## cubic MoRu4Al3 (Im-3m)
r2SCAN results
ρ_calc: 8.83 g/cm^3
energy relative to competing phases: 40 meV/atom
cohesion energy: 5.79 eV/atom
total DOS at the Fermi energy: 0.55 per eV per atom